Simulation summary

| compound | case | method | remark | result |
|---|---|---|---|---|
| bare m-HfO2(-111) surface | Hf atom (in C4H12HfN2; bonded to 2 N, and to 3 O of the surface) of the adsorbed product of the step Hf(NMe2)3* → Hf(NMe2)2* + NMe2* (earlier: Hf(NMe2)4 dissociates at its bond to NMe2), surface coverage 0.76 nm⁻² | r²SCAN ΔSCF on r²SCAN+rVV10 geometries | its lab check passed, but had no case like this; its calibration, in a metal, may not carry over; the product may have lower forms; less sure for a transition metal in a compound | BE(Hf 4f7/2) relative to E_vac of the surface prior to adsorption (single-line experimental calibration) 20.81 eV |
| shorted TiN/PbZr0.5Ti0.5O3/TiN ferroelectric capacitor (tetragonal P4mm film, all layers (001)-oriented) | 17 cation planes thick, ending in (Zr,Ti)O2, ordered alloy, rock-salt TiN strained to fit the film, abrupt single-domain model | RPBE on r²SCAN+rVV10 geometries | the same calculation in r2SCAN+rVV10 missed its lab check; the electrode is strained by up to 5.5%; carriers spilled into the film in r2SCAN+rVV10, so barriers and fields reflect a pinned band edge, not the interface; includes any change in the interface's bonding | change in electron barrier height on polarisation reversal (pointing away from the electrode minus towards it) 0.54 eV |
| an extra Pd atom in amorphous Ru46W28N26 | relaxed from the largest voids, mean over sites | PBEsol on r²SCAN geometries | not checked against measurements; a learned potential made the glass; the glass settled further at some sites | solution energy relative to bulk Pd 0.39 eV |
| aqueous-phase hydrolysis of the Si-Ge linkage by water in the Si(GeH3)(OH)2-GeH3 cluster representing SiGe | associative pathway in pure water, 3 extra explicit H2O | PBE0-D3(BJ)/SMD//B3LYP-D4 | this method missed its lab check; the change with temperature is unreliable; ωB97M-V's barriers for Ge and SiGe are far above those from measured etch rates | log10 of the per-bond transition state theory rate in s⁻¹ at 80 °C in pure H2O 1.4; log10 of the per-bond transition state theory rate in s⁻¹ at 160 °C in pure H2O 2.0 |